We ran DFT (r2SCAN) on a SrGaGe(0001) slab (#194) (terminated by Ge over Ga) and found that its electron work function is 4.83 eV.